{"formula": "triclinic Pb8S4Se3Te", "sg": "P-1, no. 2", "case": "neutral Se-on-S antisite defect (site 2 of 2), supercell size: 32 atoms", "xc": "GW (G0W0 from r2SCAN)", "calculated widest gap near the Fermi level [eV]": 0.756, "calculated gap between filled and empty levels [eV]": 0.756}
{"formula": "gahnite (zinc aluminate)", "case": "Cd substituting for Al, substitution level 1/16", "xc": "r²SCAN", "net spin moment of the cell [μB]": 1, "largest spin moment on one atom [μB]": 0.118}
{"formula": "tetragonal AgInGeO4(100) surface", "sg": "I-4, no. 82", "case": "10.8 Å thick film", "xc": "SOGGA", "remark": "doubtful: it includes the strain energy of another functional's geometry", "surface energy [J/m²]": 0.70}
{"formula": "V3SiC", "sg": "Pnma", "case": "(001) surface, 11.1 Å film", "xc": "r²SCAN", "mean distance to the nearest neighbour [Å]": 2.076, "distance between the film's outermost nuclei [Å]": 9.901, "shortest distance between two atoms [Å]": 1.918}
{"formula": "Hf2ZrSiC4", "sg": "P3m1", "case": "(11-20) surface, 3.5 Å film", "xc": "PBEsol", "ionization potential [eV]": 3.70}
{"formula": "cubic ReSeTe(001) surface", "sg": "F-43m, no. 216", "case": "10.2 Å thick film", "xc": "MACE-MPA-0 (machine-learned potential)", "surface energy [J/m²]": 0.39}
{"formula": "orthorhombic AlGeTe3", "sg": "Cmc2_1, no. 36", "case": "2D form, 1-layer slab", "xc": "rev-vdW-DF2", "formation energy [eV per atom]": -0.14}
{"formula": "CaAuAs", "sg": "P31m", "case": "neutral Ca vacancy, 27-atom cell", "xc": "r²SCAN", "mean outward shift of the defect site's first shell of neighbours [Å]": -0.038, "largest shift of a host atom [Å]": 0.218}
{"formula": "orthorhombic YZr2Ga", "sg": "Cmcm, no. 63", "xc": "HSE12s", "density of states within about 0.2 eV of the Fermi level [states/eV per atom]": 0.952}
{"formula": "tetragonal LaAuAgGe2(100) surface", "sg": "I-4m2, no. 119", "case": "8.7 Å thick film", "xc": "PBEsol", "surface energy [J/m²]": 1.24}
{"formula": "trigonal Sn5Ge10Si", "sg": "P3m1, no. 156", "case": "neutral Sn interstitial, supercell size: 48 atoms", "xc": "r²SCAN", "calculated gap between filled and empty levels [eV]": 0.000}
{"formula": "trigonal Yb2GdIn3", "sg": "P-3m1, no. 164", "xc": "PBEsol+SOC", "remark": "4f moments left out", "density of states within about 0.4 eV of the Fermi level [states/eV per atom]": 0.902, "largest spin moment on one atom [μB]": 6.747, "largest orbital moment on one atom, in size [μB]": 0.130}